Computed values

- Y2O2BrI (P4mm): DFT-LDA c33 29.47 GPa, c44 15.51 GPa, polycrystalline Poisson's ratio ν (Hill average) 0.217
- ZrTiCu (P4/nmm): DFT (r2SCAN) c33 211.0 GPa, c44 43.89 GPa, polycrystalline Poisson's ratio ν (Hill average) 0.347, polycrystalline longitudinal sound velocity 5.129 km/s, transverse sound velocity vt of the polycrystalline aggregate 2.483 km/s, Debye temperature from elastic constants 321.0 K
- LuLaO2 (R-3m): DFT (PBEsol) c33 219.2 GPa, c44 107.5 GPa, polycrystalline Poisson's ratio ν (Hill average) 0.213, polycrystalline longitudinal sound velocity 5.219 km/s, transverse sound velocity vt of the polycrystalline aggregate 3.153 km/s, Debye temperature from elastic constants 425.4 K
- BaRh2Zn (R-3m): DFT (PBEsol) c33 114.0 GPa, c44 9.75 GPa, polycrystalline Poisson's ratio ν (Hill average) 0.333